First-principles data

- initially bare Cu(111), after adding 9.1 Cl per nm², one impact of a neutral 15 eV Ar atom, incident along the normal, on a line that passes 0.84 Å from Cl 1.6 Å above the top and 0.17 Å from Cu 0.4 Å below the top, slab at 0 K, depths below the host's highest atom, negative above it: r2SCAN molecular dynamics (remark: the total energy wasn't well conserved; one trajectory, not a mean) instantaneous slab kinetic energy (t = 297.5 fs) 4.19 eV, instantaneous slab kinetic energy (t = 538.6 fs) 3.15 eV
- bare silicon (100) with p(2×2) dimer buckling, one impact of a neutral 25 eV Ne atom, incident along the normal, on a line that passes 1.79 Å from Si at the top and 0.84 Å from Si 1.4 Å below the top, slab at 0 K, depths below the host's highest atom, negative above it: r2SCAN molecular dynamics (remark: one trajectory, not a mean) instantaneous slab kinetic energy (t = 25.1 fs) 2.37 eV, instantaneous slab kinetic energy (t = 28.5 fs) 4.30 eV, instantaneous slab kinetic energy (t = 50.1 fs) 9.62 eV, instantaneous slab kinetic energy (t = 87 fs) 7.05 eV, instantaneous slab kinetic energy (t = 128.5 fs) 5.11 eV, instantaneous slab kinetic energy (t = 167.9 fs) 7.41 eV
- α-quartz SiO2(0001) with 9.7 geminal silanols per nm² after 6.3 OH per nm² were exchanged for Cl, one impact of a neutral 25 eV Ar atom, incident along the normal, aimed at a point 0.1 Å from the highest Si atom, on a line that passes 1.97 Å from Cl 2.7 Å above the top and 1.32 Å from H 1.7 Å above the top, slab at 0 K, depths below the host's highest atom, negative above it: r2SCAN molecular dynamics (remark: the total energy wasn't well conserved; one trajectory, not a mean) instantaneous slab kinetic energy (t = 1.2 fs) 0.00 eV, instantaneous slab kinetic energy (t = 7.1 fs) 0.00 eV, instantaneous slab kinetic energy (t = 13 fs) 0.01 eV, instantaneous slab kinetic energy (t = 19 fs) 0.10 eV, instantaneous slab kinetic energy (t = 25.1 fs) 0.69 eV, instantaneous slab kinetic energy (t = 31.4 fs) 1.83 eV
- bare amorphous Al2O3, one impact of a neutral 15 eV Ar atom, incident along the normal, aimed at a point 0.1 Å from the highest Al atom, on a line that passes 0.10 Å from Al 0.5 Å below the top and 1.69 Å from O at the top, slab at 0 K, depths below the host's highest atom, negative above it: r2SCAN molecular dynamics (remark: the total energy wasn't well conserved; one trajectory, not a mean; a learned potential made the glass) instantaneous slab kinetic energy (t = 1.3 fs) 0.00 eV, instantaneous slab kinetic energy (t = 8.9 fs) 0.00 eV, instantaneous slab kinetic energy (t = 16.6 fs) 0.01 eV, instantaneous slab kinetic energy (t = 24.4 fs) 0.10 eV, instantaneous slab kinetic energy (t = 31.7 fs) 2.91 eV, instantaneous slab kinetic energy (t = 41 fs) 9.86 eV
- aminated monoclinic HfO2(001), with 3.8 bridging NH2 and 3.8 bridging OH per nm², one impact of a neutral 25 eV Ar atom, incident along the normal, aimed at a point 0.1 Å from the highest Hf atom, on a line that passes 1.90 Å from H 1.2 Å above the top and 1.82 Å from N 0.4 Å above the top, slab at 0 K, depths below the host's highest atom, negative above it: r2SCAN molecular dynamics (remark: one trajectory, not a mean) instantaneous slab kinetic energy (t = 1.2 fs) 0.00 eV, instantaneous slab kinetic energy (t = 7.1 fs) 0.00 eV, instantaneous slab kinetic energy (t = 13 fs) 0.02 eV, instantaneous slab kinetic energy (t = 19 fs) 0.20 eV, instantaneous slab kinetic energy (t = 25.1 fs) 0.92 eV, instantaneous slab kinetic energy (t = 32 fs) 3.78 eV
- bare Mo(110), one impact of a neutral 75 eV Ar atom, incident along the normal, on a line that passes 0.87 Å from Mo at the top and 0.84 Å from Mo 2.1 Å below the top, slab at 0 K, depths below the host's highest atom, negative above it: r2SCAN molecular dynamics (remark: one trajectory, not a mean) instantaneous slab kinetic energy (t = 362.1 fs) 10.40 eV